With PBEsol ΔSCF on r2SCAN+rVV10 geometries, we obtain for a surface Al atom (bonded to 3 O, and to S of the adsorbate; 0.4 Å above the adsorbate-free surface's top heavy atom) beside adsorbed atomic S on clean α-Al2O3(0001) surface (coverage 0.73 per nm²) (remark: its lab check passed, but had no case like this) an Al 2p3/2 chemical shift referenced to the substrate's own Al 2p3/2 line of 0.20 eV.